| compound | space group | functional | result |
|---|---|---|---|
| NaCuPO4 | P21/c | r²SCAN+U | average Bader volume of Na 7.8 Å³; average Bader volume of Cu 10.1 Å³; average Bader volume of P 2.8 Å³; average Bader volume of O 14.0 Å³ |
| Au$_3$Ba$_2$BiZn$_4$ | P-4m2 | r2SCAN | average Bader volume of Ba 26.5 Å³; average Bader volume of Au 28.8 Å³; average Bader volume of Zn 17.1 Å³; average Bader volume of Bi 30.6 Å³ |
| Co$_6$NbTa$_6$ | R-3m | r2SCAN | average Bader volume of Ta 15.3 Å³; average Bader volume of Nb 14.0 Å³; average Bader volume of Co 13.1 Å³ |
| K2USi6O15 | C2/c | r²SCAN+U | average Bader volume of K 20.3 Å³; average Bader volume of U 17.3 Å³; average Bader volume of Si 2.8 Å³; average Bader volume of O 17.7 Å³ |
| F$_5$LaRa | C2/c | r2SCAN | average Bader volume of Ra 27.5 Å³; average Bader volume of La 17.5 Å³; average Bader volume of F 15.2 Å³ |
| Hf$_3$Mn$_8$V | Cm | r2SCAN | average Bader volume of Hf 15.5 Å³; average Bader volume of V 14.1 Å³; average Bader volume of Mn 15.5 Å³ |
| Pd$_5$SbZn | P4/mmm | r2SCAN | average Bader volume of Pd 17.1 Å³; average Bader volume of Zn 11.5 Å³; average Bader volume of Sb 18.1 Å³ |
| AlAu$_5$Pd$_6$ | Immm | r2SCAN | average Bader volume of Pd 16.1 Å³; average Bader volume of Au 17.6 Å³; average Bader volume of Al 6.5 Å³ |